Calculated properties

When CNH₂* → NH₂* + C* on Ru(10-11) is calculated with harmonic transition-state theory on optB88-vdW//rev-vdW-DF2 (remark: the same calculation in rev-vdW-DF2 missed its lab check on barriers), the log10 of the forward rate constant in s⁻¹ at 200 °C is 2.1, the log10 of the forward rate constant in s⁻¹ at 300 °C is 4.1, the log10 of the forward rate constant in s⁻¹ at 400 °C is 5.6 and the common logarithm of the rate constant of the back reaction in s⁻¹ per site, at 300 °C and unit coverages is -2.4. When the reaction C6H6* + O* → cyclo[CCHCHCHCHCH]* + OH* on Mo(110) is calculated with harmonic transition-state theory on r2SCAN+rVV10//rev-vdW-DF2 (remark: the same calculation in rev-vdW-DF2 missed its lab check on barriers), the log10 of the forward rate constant in s⁻¹ at 200 °C, per site at unit coverages is -2.6, the log10 of the forward rate constant in s⁻¹ at 300 °C, per site at unit coverages is 0.1, the log10 of the forward rate constant in s⁻¹ at 400 °C, per site at unit coverages is 2.0 and the common logarithm of the rate constant of the back reaction in s⁻¹ per site, at 300 °C and unit coverages is 11.0.